First-principles data

Ni$_4$PdCr (space group F$\bar{4}$3m) (lattice parameters set to WPdNi$_4$ values) was studied in AM05, where its net magnetic moment μ equals 0.30 μ_B/atom.

Fe3N2 (space group I4/mmm) (+0.75% uniaxial strain along [100]) was studied in rev-vdW-DF2 (remark: not the ground state), where its net magnetic moment μ equals 0.00 μ_B/atom.

Within DFT (r2SCAN), CrY$_2$N (space group C2/m) is found to have a net magnetic moment μ of 0.77 μ_B/atom.

Pt$_2$CoFe$_3$ (space group P4/mmm) was studied in rVV10, where its net magnetic moment μ equals 1.77 μ_B/atom.